We ran r2SCAN shifted to the HSE06 gap with spin–orbit coupling on YBi2InO6 [P21/c] and found that its refractive index at 589 nm (along b) is 2.38, its refractive index at 589 nm (at 48° from c) is 2.42 and its refractive index at 589 nm (at 13° from a) is 2.46.
We ran r2SCAN+rVV10 on ZrPu₂K₃Te₆ [No. 12] and found that its energy above hull is 3 meV/atom, its cohesive energy is 3.96 eV/atom, its density is 5.79 g/cm³ and its formation energy with spin-orbit coupling is -1.336 eV/atom.
We ran r2SCAN meta-GGA on ordered SrIn₀.₇₅Ga₀.₂₅ [No. 25] and found that its volume is 34.3 Å³ per atom.
When BaLa2Ta2N6 [I4/mmm] is calculated with r2SCAN meta-GGA, the states at the Fermi level is 0.037 per eV per atom.
When EuKBr₃ [No. 63] is calculated with r2SCAN+rVV10, the effective density of valence states at 300 K is 2.8e+21 per cm³ and the distance to the next valence band of its spin is 0.00 eV.
When RuMn₄Ti₅ [No. 123] is calculated with r2SCAN meta-GGA, the magnetisation is 0.29 T and the spin polarisation at Fermi level is -70 %.
We ran r2SCAN meta-GGA on copper diselenide [No. 12] and found that its unscreened plasma energy of free electrons is 4.07 eV, its least unscreened plasma energy over polarisations is 1.67 eV, its lowest plasmon is 19.02 eV, its sunlight absorbed by an opaque piece is 56 %, its daylight through a 10 nm film is 47 % and its width of hyperbolic range is 0.51 eV. Measurements on CuSe2 (phase not stated) find a plasma energy of 5.4 eV (approximate, free-carrier part with interband transitions removed, reflectivity Drude-oscillator fit).
When Cu₂DyGdO₂S₂ [No. 99] is calculated with r2SCAN meta-GGA, the energy of formation is -2.24 eV per atom.
When C7H4Cl4FGaO [P21/m] is calculated with r2SCAN+rVV10, the electrons per atom (filled shells, Ga 4s) is 0.8, the band centre from the valence band top (filled shells, Ga 4s) is -8.00 eV, the electrons per atom (filled shells, Ga 4p) is 0.9, the band centre from the valence band top (filled shells, Ga 4p) is -2.88 eV, the electrons per atom (filled shells, H 1s) is 0.7 and the band centre from the valence band top (filled shells, H 1s) is -5.12 eV.
When Zr₂Ra₃S₇ [No. 139] is calculated with r2SCAN+rVV10 shifted to the HSE06 gap, the calculated onset above band gap is 0.28 eV, the onset of direct absorption at 10 per μm is 2.52 eV, the direct absorption at 589 nm is 1.4 per μm and the efficiency of an ideal solar cell 0.5 μm thick by direct absorption is 20.4 %.
We ran r2SCAN+rVV10 on BaNaAs₂ [No. 62] and found that its electrons per atom (filled shells, Ba 5p) is 6.0, its band centre from the Fermi level (filled shells, Ba 5p) is -13.99 eV, its electrons per atom (filled shells, As 4s) is 1.8, its band centre from the Fermi level (filled shells, As 4s) is -10.63 eV, its electrons per atom (filled shells, As 4p) is 4.1 and its band centre from the Fermi level (filled shells, As 4p) is -2.72 eV.
We ran r2SCAN meta-GGA on Mn2FeSnN [P4/mmm] and found that its electrons per atom (filled shells, Sn 5p) is 3.3, its band centre from the Fermi level (filled shells, Sn 5p) is -3.79 eV, its electrons per atom (filled shells, N 2p) is 4.4 and its band centre from the Fermi level (filled shells, N 2p) is -6.05 eV.
When LaIr3Al2 [P6/mmm] is calculated with r2SCAN meta-GGA, the bulk modulus is 178 GPa.
When PtCoSc₂ [No. 123] is calculated with r2SCAN meta-GGA, the mean Bader charge (Sc) is 1.55 e, the mean Bader charge (Co) is -1.36 e and the mean Bader charge (Pt) is -1.75 e.
When C₂₀H₁₆Cl₂N₂O₄Zn₂ [No. 2] is calculated with r2SCAN+rVV10, the elastic constant (C44) is 17.5 GPa, the elastic constant (C55) is 6.8 GPa, the elastic constant (C66) is 8.7 GPa, the elastic constant (C14) is -10.2 GPa, the elastic constant (C15) is -0.3 GPa and the elastic constant (C16) is -2.8 GPa.
When MgPd8Te2 [P-1] is calculated with r2SCAN meta-GGA, the volume is 17.0 Å³ per atom.